Simulation summary

According to r2SCAN, Al₀.₈₃Sc₀.₁₇N (wurtzite), Y content 12.5% of cation sites (zero external stress, random alloy modelled by one Al₃₄Sc₈Y₆N₄₈ SQS, no domain walls) (remark: not checked against measurements) has a 33 component of the piezoelectric stress tensor e of 2.19 C/m², a 31 component of the piezoelectric stress tensor e of -0.71 C/m², a 15 component of the piezoelectric stress tensor e of -0.30 C/m² and an effective thin-film piezoelectric coefficient e31,f of -1.89 C/m².
According to ωB97M-V//ωB97X-D3(BJ), gaseous SeOBr (name: bromooxoselenium) (remark: a ground state's spin is unsure) has a Br 4p component of the MO hosting the attached electron after geometry relaxation of the anion of 90 %, a Se 4p component of the MO hosting the attached electron after geometry relaxation of the anion of 8 % and a r.m.s. radius of the attached electron's orbital in the geometry-optimised anion of 1.7 angstrom.
At the r2SCAN level, an O atom (bonded to 4 Zn; 3.85 Å from the defect) at an O vacancy (charge +2; the missing O was bonded to 2 In and 2 Zn; nearest metals In at 2.1 Å, Zn at 2.6 Å, Zn at 2.6 Å, In at 2.7 Å and Zn at 3.2 Å) in amorphous indium-zinc oxide (1:3 In:Zn) (remark: such values missed their lab check; a learned potential made the glass; includes a lasting rearrangement of the glass) shows a ¹⁷O quadrupole coupling C_Q (eQV_zz/h) of 1.84 MHz and a quadrupolar asymmetry parameter ηQ of 0.79.
At the r2SCAN level, an O atom (bonded to 1 In and 2 Ga; 3.97 Å from the defect) at interstitial H (charge -1; as H on metal; nearest metals In at 1.9 Å, In at 1.9 Å, Ga at 2.5 Å, Ga at 2.6 Å and In at 3.2 Å) in amorphous indium-gallium oxide (2:1 In:Ga) (remark: not checked against measurements; a learned potential made the glass; usually not the lowest form at this charge; includes a lasting rearrangement of the glass; without the cell's charged background, about 0.2 eV higher per unit of positive charge; with the core hole its sign may differ) shows an initial-state chemical shift of the O 1s binding energy from its mean in the defect-free film of 0.71 eV and an initial-state O 1s core-level shift (CLS) from the same atom's binding energy in the pristine structure of 0.16 eV.
According to rev-vdW-DF2, SiCl₂CH₃* on Co(0001) (remark: this method missed its lab check) has a ΔEf [CH₄(g)/SiH₄(g)/HCl(g)/H₂(g) reference] of -2.90 eV.
At the TASK level, CsCl-type LiAg (Pm-3m) (remark: not checked against measurements) shows a product of bulk resistivity and electron mean free path, ρ₀λ, for constant mean free path of 10.1 ×10⁻¹⁶ Ω m².
According to HSE06 on r2SCAN geometries, an O atom (bonded to 4 Zn; 2.94 Å from the defect) at an O vacancy (charge +2; the missing O was bonded to 2 In and 1 Zn; nearest metals In at 2.0 Å, In at 2.1 Å, Zn at 2.8 Å, Zn at 3.3 Å and Zn at 3.5 Å) in amorphous indium-zinc oxide (1:1 In:Zn) (remark: such values missed their lab check; a learned potential made the glass) has a ¹⁷O quadrupole coupling C_Q (eQV_zz/h) of 2.85 MHz.
At the HSE06 (partly with r2SCAN force constants) + T-matrix and Boltzmann transport level, N at an interstitial site in cubic GaAs (q = -1, without phonon-carrier scattering) (remark: the same calculation in r2SCAN missed its lab check on dopants that give free carriers; the defect's scattering is probably a little low; from a small supercell, whose images affect the defect strongly; rough, as an atom is too loosely held to be harmonic) shows a lattice thermal conductivity at room temperature for a defect concentration of 1 × 10¹⁷ cm⁻³ of 46.0 W m⁻¹ K⁻¹, a phononic thermal conductivity at room temperature with 1 × 10¹⁸ defects per cubic centimeter of 44.5 W m⁻¹ K⁻¹, a lattice thermal conductivity at room temperature for a defect concentration of 1 × 10¹⁹ cm⁻³ of 36.7 W m⁻¹ K⁻¹, a lattice contribution to the thermal conductivity at room temperature with 1 × 10²⁰ defects per cm³ of 20.2 W m⁻¹ K⁻¹ and a phonon thermal conductivity at room temperature and a defect density of 1 × 10²¹ cm⁻³ of 6.96 W m⁻¹ K⁻¹.